First-principles data

Task: estimate the HSE06 result for diyttrium dioxide sulfide (Y₂O₂S) (P6₃/mmc).
Answer: κph(300 K) along a from HSE06 Boltzmann transport calculations 16.47 W m-1 K-1, lattice thermal conductivity along the b axis at 300 K from the Boltzmann transport equation with HSE06 16.47 W m-1 K-1, lattice thermal conductivity along the c axis at 300 K (BTE, HSE06) 11.00 W m-1 K-1, phonon mean-free-path at a normalised accumulated thermal conductivity of 0.5 at 300 K (Peierls–Boltzmann equation, HSE06) 41.6 nm, directionally averaged lattice thermal conductivity κL of the isotopically pure crystal at 300 K from the HSE06 phonon BTE 14.70 W m-1 K-1 and Γ_4ph/Γ_total of heat-carrying modes (300 K, BTE, HSE06) 3.2 %

Q: What does r2SCAN+U give for Ba₂CuO₃ (Immm)?
A: The net magnetic moment μ is 0.00 μB per atom.

Q: What does r2SCAN+rVV10 give for NaNbSe₂ (P6₃/mmc)?
A: The ΔHf is -1.20 eV/atom.

Q: What does r2SCAN+U give for cobalt(II) pyrovanadate (Co₂V₂O₇) (P1̄)?
A: The elastic shear modulus is 32 GPa and the Young's modulus of elasticity is 84 GPa.